Computed values

We ran HSE06 ΔSCF on r2SCAN+rVV10 geometries on a C atom (in a molecule with no bond to the surface; bonded to 3 H and Ga) of intact adsorbed GaMe on hydroxylated α-cristobalite SiO2(101) (single silanols, 4.9 OH/nm²) (θ = 0.61 nm⁻²) (remark: its lab check passed, but had no case like this; at best metastable, as a reacted form is lower) and found that its EB(C 1s) (adsorbate-free surface E_vac = 0, calibrated to one experimental line) is 288.61 eV. We ran r2SCAN ΔSCF on r2SCAN+rVV10 geometries on a C atom (in C12H10Co2O6; bonded to O, C and 2 Co) of reacted dicobalt hexacarbonyl tert-butylacetylene (rearranged) on bare m-HfO2(-111) surface (θ = 0.76 nm⁻²) (remark: its lab check passed, but had no case like this; other products may be lower; less sure, as electrons probably drifted into a level that the hole pulls down) and found that its EB(C 1s) (adsorbate-free surface E_vac = 0, calibrated to one experimental line) is 291.85 eV. We ran HSE06 ΔSCF on r2SCAN+rVV10 geometries on a C atom (bonded to H and 2 C; one of 5 alike) of intact adsorbed aniline on clean β-Si3N4(10-10) surface (θ = 0.76 nm⁻²) (remark: its lab check passed, but had no case like this; at best metastable, as a reacted form is lower; a bond of the surface opens; less sure, as electrons probably drifted into a level that the hole pulls down) and found that its EB(C 1s) (adsorbate-free surface E_vac = 0, calibrated to one experimental line) is 291.59 eV. When a C atom (in a molecule with no bond to the surface; bonded to 3 C) of intact adsorbed benzaldehyde on α-Al2O3 (0001) (hydroxylated, bridging OH: 15.3 nm⁻²) (θ = 0.73 nm⁻²) is calculated with HSE06 ΔSCF on r2SCAN+rVV10 geometries (remark: its lab check passed, but had no case like this; less sure, as electrons probably drifted into a level that the hole pulls down), the EB(C 1s) (adsorbate-free surface E_vac = 0, calibrated to one experimental line) is 289.82 eV.